Simulation summary

| compound | symmetry | case | theory | remark | result |
|---|---|---|---|---|---|
| Hf2RhAu3 | P4mm | - | r²SCAN | - | average DOS within approximately ±0.4 eV of the Fermi level 0.411 states/eV per atom |
| Cu3Au-type Ni3Sn | - | Ti_Sn, Ti doping level: 12.5% | r2SCAN+rVV10 | - | average DOS within approximately ±0.4 eV of the Fermi level 0.721 states/eV per atom |
| Nb2W2S5Se3 | P1 | - | rVV10 | - | average DOS within approximately ±0.4 eV of the Fermi level 0.411 states/eV per atom |
| RbLiSnCl6 | P312 | - | SevenNet-l3i5+D3(BJ) (machine-learned potential) | - | VRH shear modulus G 7.07 GPa; Hill Young's modulus EH 18.51 GPa; elastic stiffness coefficient c11 31.31 GPa; elastic stiffness coefficient c12 13.50 GPa; elastic stiffness coefficient c13 12.20 GPa; elastic stiffness coefficient c33 16.46 GPa |
| Zr3NbC2N2 | P-6m2 | - | HSE06 | - | average DOS within approximately ±0.4 eV of the Fermi level 0.269 states/eV per atom |
| Mg2Cd3Se2Te3(100) surface | I-4m2 | 6.7 Å thick | PBEsol | - | surface energy γ 0.4 J/m2 |
| PtCu6Zn | P-6m2 | - | r²SCAN | - | lattice parameter along the a axis 5.170 Å; cell parameter along the c axis 4.234 Å |
| InGa3P3As | R3m | neutral Ga vacancy (site 1 of 3), 32-atom cell, from the pure elements | PBEsol | doubtful | defect formation energy 2.0 eV |
| CaPdGa2Ge(100) surface | I4mm | 6.2 Å thick | PBEsol+SOC | - | average DOS within approximately ±0.2 eV of the Fermi level 0.526 states/eV per atom |
| Sr5Sn2(001) surface | C2/c | 8.4 Å thick | HSE06 | - | theoretical bandgap 0.3 eV |
| SnSi3CGe3(11-20) surface | R3m | 9.6 Å thick | PBEsol | - | work function 4.7 eV |
| HfTi7C2N2 | Pmm2 | P_C (site 2 of 2), 1/8 substitution | HSE06 | - | substitution energy E_sub 0.5 eV |
| RuCu2Al6(10-11) surface | P-3m1 | 9.9 Å thick | PBEsol | - | theoretical bandgap 0.0 eV |
| In4Al4P7As | Pm | Ga_In (site 3 of 4), 1/8 substitution | vdW-DF-cx | doubtful: it includes the strain energy of another functional's geometry | substitution energy E_sub -0.4 eV |
| Ag2Cu | C2/m | In_Ag (site 3 of 3), 1/24 substitution | HSE03 | - | average DOS within approximately ±0.4 eV of the Fermi level 0.240 states/eV per atom |
| Sr2MnPt3Si4 | C222 | Co substituting for Pt (4-fold site), 1 in 9 | PBEsol | doubtful | average DOS within approximately ±0.4 eV of the Fermi level 0.579 states/eV per atom; degree of spin polarisation around EF -11.95 %; total spin moment per cell 6.06 μ_B; largest local spin magnetic moment μ_spin 2.282 μ_B |
| Ir2CoAl4 | R-3m | (0001) surface, 6.6 Å film | BEEF-vdW | - | average DOS within approximately ±0.2 eV of the Fermi level 0.557 states/eV per atom |
| Lu2O2Se | P63/mmc | - | HSE06 | - | theoretical bandgap 3.0 eV |
| Zr3C | R-3m | (11-20) surface, 8.1 Å film | r²SCAN | - | surface energy γ 2.1 J/m2 |
| BeHg5Te6(010) surface | Cm | 6.7 Å thick | BLYP | - | valence band maximum below the vacuum level 4.8 eV |
| MgCdSTe | I212121 | - | CAM-B3LYP | - | theoretical width of the largest electronic gap close to EF 4.691 eV; theoretical energy gap between occupied and unoccupied states 4.691 eV |
| CaGa2Al | Pnma | Ca_Ga (q = 0) (4-fold site), pure-element reservoirs, 32-atom supercell | PET-OMAD-S (machine-learned potential) | - | defect formation energy 1.3 eV |
| Sr2Ca2In2N(110) surface | I41/amd | 3.6 Å thick | r²SCAN | - | theoretical bandgap 0.0 eV |
| Zn2HgBiI3 | Pm | - | TPSSh | - | theoretical bandgap 1.1 eV |